DFT results

* UV2O6 (P-31m), Nb substituting for V, 16.7% Nb: MVS net magnetic moment of the simulation cell (spin only) 12 μ_B, largest atomic spin magnetic moment 1.688 μ_B
* Ta$_{3}$TiV$_{2}$C$_{6}$ (P3m1), neutral Ta-site vacancy (site 3 of 3), 48-atom cell, from the pure elements: MS0 (remark: doubtful: it includes the strain energy of another functional's geometry) E$_{form}$ 3.8 eV
* BaRh4Sn6 (I-42m): r²SCAN+SOC (remark: doubtful: it includes the strain energy of another functional's geometry) ΔE$_{f}$ -0.6 eV per atom
* La$_{3}$Y$_{2}$ScTe$_{6}$ (C2/m), neutral antisite Sc on the Y sublattice, 36-atom cell, from the pure elements: GGA-PBEsol E$_{form}$ 0.5 eV
* Cs2Sb (Pnma), neutral Cs vacancy (11-fold site), 48-atom cell: r2SCAN meta-GGA average outward displacement of the defect's nearest neighbors -0.130 Å, largest displacement magnitude among host-lattice atoms 0.612 Å
* CaAuZn$_{2}$Ge (I4mm), neutral antisite Ge on the Au sublattice, 25-atom cell: rev-vdW-DF2 electronic density of states near the Fermi level (within about 0.4 eV) 0.313 states/eV per atom
* Te$_{6}$AsP$_{7}$ (Pm): rev-vdW-DF2 calculated density 5.372 g/cm^3, average nearest-neighbor distance 2.565 Å, lattice parameter a 6.680 Å, b 3.861 Å, unit-cell parameter c 12.89 Å, cell angle beta (conventional cell) 100.7 °
* Hf$_{2}$TaNbGe$_{2}$ (Immm), (001) surface, 7.3 Å film: HSE06 hybrid DFT electronic density of states near the Fermi level (within about 0.2 eV) 0.450 states/eV per atom